DFT results

Pd13In3 (No. 38), neutral palladium monovacancy (VPd) (site 2 of 7), 32-atom cell; HISS; density of states within about 0.4 eV of the Fermi energy: 0.375 states/eV per atom
Cs2WClBr5 (No. 107); rev-vdW-DF2; density of states within about 0.4 eV of the Fermi energy: 0.846 states/eV per atom